First-principles data

Within r2SCAN meta-GGA, orthorhombic CsIO₄ (space group #62) is found to have a hole mass (along b) of 5.9 m_e and a hole mass (along c) of 42 m_e.

Within r²SCAN+rVV10, Ba2CdZnO2Te2 (space group P3m1) is found to have a mean Bader charge (Ba) of 1.50 e, a mean Bader charge (Cd) of 0.71 e, a mean Bader charge (Zn) of 0.78 e, a mean Bader charge (O) of -1.36 e and a mean Bader charge (Te) of -0.88 e.

monoclinic C₃₀H₃₀Fe₂N₆O₁₁ (space group #5) was studied in r²SCAN+rVV10, where its mean Bader charge (N) equals -1.34 e, its mean Bader charge (H) equals 0.09 e, its mean Bader charge (Fe) equals 1.83 e, its mean Bader charge (C) equals 0.50 e and its mean Bader charge (O) equals -1.23 e.

Within r²SCAN+rVV10, trigonal Br₆CaInRb (space group #163) is found to have a hole mass (in the ab plane) of 14 m_e and a hole mass (along c) of 5.5 m_e.

Ba3TaP3O (space group Pnma) was studied in HSE06 hybrid DFT, where its calculated band gap equals 1.75 eV.

Within r2SCAN meta-GGA, tetragonal In₂Ni₉Sm (space group #127) is found to have a states at the Fermi level per eV per atom of its element (Sm 5d) of 0.33, a states at the Fermi level per eV per atom of its element (Ni 3d) of 0.81, a states at the Fermi level per eV per atom of its element (In 5s) of 0.060 and a states at the Fermi level per eV per atom of its element (In 5p) of 0.25.

ZnPt(NH3)4(C2O4)2·4H2O (space group Immm) was studied in r²SCAN+rVV10, where its electrons per atom (filled shells, Pt 5d) equals 8.6, its band centre from the valence band top (filled shells, Pt 5d) equals -0.85 eV, its electrons per atom (filled shells, C 2p) equals 1.9, its band centre from the valence band top (filled shells, C 2p) equals -6.71 eV, its electrons per atom (filled shells, O 2p) equals 4.9 and its band centre from the valence band top (filled shells, O 2p) equals -3.99 eV.

tetragonal Ge₂Ni₉Sb (space group #123) was studied in r2SCAN meta-GGA (remark: metallic, and in good metals electrons carry most of the heat), where its bulk over shear modulus equals 2.23, its longitudinal sound speed equals 5.86 km/s, its transverse sound speed equals 3.11 km/s, its mean sound speed equals 3.47 km/s, its Debye temperature equals 458 K and its minimum lattice thermal conductivity equals 1.3 W/(m K).

Within HSE06 hybrid DFT, monoclinic C₇H₁₀N₂O₅ (space group #4) is found to have a calculated least direct gap of 5.91 eV and a calculated band gap with spin-orbit coupling of 5.79 eV.

Within r2SCAN meta-GGA, orthorhombic BaGa₂GeIn (space group #44) is found to have an electrons per atom (filled shells, Ga 4s) of 1.2, a band centre from the Fermi level (filled shells, Ga 4s) of -6.40 eV, an electrons per atom (filled shells, Ga 4p) of 2.2, a band centre from the Fermi level (filled shells, Ga 4p) of -3.50 eV, an electrons per atom (filled shells, Ge 4s) of 1.4 and a band centre from the Fermi level (filled shells, Ge 4s) of -8.85 eV.

monoclinic Ag₂In₂Se₆Si (space group #9) was studied in r²SCAN+rVV10, where its field gradient Vzz (Si) equals -0.51 ×10²¹ V/m² and its field gradient's asymmetry (Si) equals 0.67.

Within r2SCAN meta-GGA, LaPtZn2Ga (space group Imm2) is found to have a volume of 19.6 Å³ per atom.